Computed values

[MS2] Ge3H, nanosheet: ionization potential = 4.7 eV
[DFT (LDA)] ZnF2, (001) thin film, about 8 Å thick, with Cd for the outermost Zn: ionization potential = 6.9 eV